{"compound": "NiCoHfSi2", "space_group": "I-4m2, tetragonal", "system": "(001) plane strained biaxially by -0.8%", "method": "r²SCAN", "V/N [Å3/atom]": 13}
{"compound": "Bi2VAsO8", "space_group": "I-4", "method": "GGA-PBE", "electron effective mass [mₑ]": 2.31}
{"compound": "GaS", "space_group": "P-6m2, hexagonal", "system": "lattice parameters set to GaSe values", "observed": "unstrained GaS (hexagonal, P63/mmc): smallest direct gap 3.05 eV", "method": "DFT-LDA", "calculated minimum vertical band gap [eV]": 0.617}
{"compound": "Co2ZrSi6", "space_group": "P-3m1", "method": "GGA-PBEsol", "mean density of states in a window of roughly ±0.2 eV centred on E_F [states/eV per atom]": 0.308}